Calculated properties

rhombohedral Am3Mn2Sb3O14 (R-3m); r2SCAN+U; magnetization M 0.82 μ_B/atom
CoPd5Pt6 (Immm); DFT (r2SCAN); magnetization M 0.47 μ_B/atom
tetragonal TiZr2HfN (P4/mmm); DFT (r2SCAN); magnetization M 0.00 μ_B/atom
trigonal W3RbCl9 (P-3); r2SCAN+U; magnetization M 0.00 μ_B/atom
tetragonal RhCoTi4 (P4/mmm); DFT (r2SCAN); magnetization M 0.00 μ_B/atom
orthorhombic Au2Eu (Imma); DFT (r2SCAN); magnetization M 2.35 μ_B/atom
cubic TiMg7H16 (Fm-3m); DFT (r2SCAN); magnetization M 0.00 μ_B/atom
tetragonal Sc4La5Si4 (I4/m); DFT (r2SCAN); magnetization M 0.00 μ_B/atom
tetragonal AgMg4Sc3 (P4/mmm); DFT (r2SCAN); magnetization M 0.00 μ_B/atom
Sc6RhSn2 (P-62m); DFT (r2SCAN); magnetization M 0.33 μ_B/atom
rhombohedral MoSrF6 (R-3); r2SCAN+U; magnetization M 0.25 μ_B/atom
rhombohedral Cr3V3Ge2 (R32); DFT (r2SCAN); magnetization M 0.08 μ_B/atom
Ca8In3 (P-1); DFT (r2SCAN); magnetization M 0.06 μ_B/atom
Ca2MgReN4 (Pmn21); DFT (r2SCAN); magnetization M 0.00 μ_B/atom
orthorhombic Pu2SrSe4 (Cmcm); r2SCAN+rVV10; magnetization M 0.71 μ_B/atom
FrHgPuSe3 (Cmcm); r2SCAN+rVV10; magnetization M 0.83 μ_B/atom